GGA-PBEsol run on LiAgGa2Se4 (I-4) (remark: doubtful) finished: mean electronic relative permittivity = 7.510, long-wavelength refractive index (mean over directions) = 2.740
r²SCAN+D3(BJ) run on BiSb3P4Se4 (P1) (remark: doubtful) finished: mean electronic relative permittivity = 10.85, long-wavelength refractive index (mean over directions) = 3.294
GGA-PBEsol run on In2GaAl2N5 (I-4m2) (remark: doubtful) finished: mean electronic relative permittivity = 6.713, long-wavelength refractive index (mean over directions) = 2.591
GGA-PBEsol run on MgPbSSe (P-6m2) (remark: doubtful) finished: mean electronic relative permittivity = 10.56, long-wavelength refractive index (mean over directions) = 3.250
SOGGA run on trirutile Li2TiF6 finished: mean electronic relative permittivity = 2.497, long-wavelength refractive index (mean over directions) = 1.580, birefringence (extraordinary less ordinary index) = 0.022
GGA-PBEsol run on Rb3NaAu2Sb2 (Pm) (remark: doubtful) finished: mean electronic relative permittivity = 8.571, long-wavelength refractive index (mean over directions) = 2.928
N12 run on TlNbF8 (Amm2), on the lattice of ScNbF8 finished: mean electronic relative permittivity = 3.073, long-wavelength refractive index (mean over directions) = 1.753
GGA-PBEsol run on TiSiC2 (P63mc) (remark: doubtful) finished: mean electronic relative permittivity = 13.06, long-wavelength refractive index (mean over directions) = 3.615